{"compound": "ScIn(PO4)2", "space_group": "I-4m2", "system": "(310) surface", "method": "DFT (r2SCAN)", "surface energy [J m-2]": 0.88}
{"compound": "MgCd2BeS4", "space_group": "Pc", "system": "(010) surface", "method": "r²SCAN+rVV10", "surface energy [J m-2]": 0.57}
{"compound": "TaSbO5", "space_group": "P21/c", "system": "(010) surface", "method": "DFT (r2SCAN)", "surface energy [J m-2]": 1.26}
{"compound": "Be4GeSi2BC3N", "space_group": "R3m", "system": "(11-20) facet", "method": "DFT (r2SCAN)", "surface energy [J m-2]": 2.10}
{"compound": "ZrSe2", "space_group": "Fd-3m", "system": "(110) facet", "method": "DFT (r2SCAN)", "surface energy [J m-2]": 0.61}
{"compound": "Al3VZr2", "space_group": "Cmcm", "system": "(023) facet", "method": "DFT (r2SCAN)", "surface energy [J m-2]": 1.99}
{"compound": "orthorhombic Sr2Ge", "space_group": "Pnma", "system": "(102) surface", "method": "DFT (r2SCAN)", "surface energy [J m-2]": 0.68}
{"compound": "Bi6EuGe5Te15", "space_group": "P31m", "system": "(2-1-12) facet", "method": "r²SCAN+rVV10", "surface energy [J m-2]": 0.41}
{"compound": "GaAgZrSc", "space_group": "F-43m", "system": "(331) facet", "method": "DFT (r2SCAN)", "surface energy [J m-2]": 1.49}
{"compound": "hexagonal diamond Si", "space_group": "P63/mmc", "system": "(10-10) surface", "method": "DFT (r2SCAN)", "surface energy [J m-2]": 1.36, "experiment": "Si (Fd-3m): surface energy 1.24 J/m² (single crystal, solid-vapour)"}
{"compound": "ZrAgCsTe2S", "space_group": "P21/m", "system": "(11-1) facet", "method": "r²SCAN+rVV10", "surface energy [J m-2]": 0.44}
{"compound": "Ni22Y7", "space_group": "Fm-3m", "system": "(110) facet", "method": "DFT (r2SCAN)", "surface energy [J m-2]": 1.82}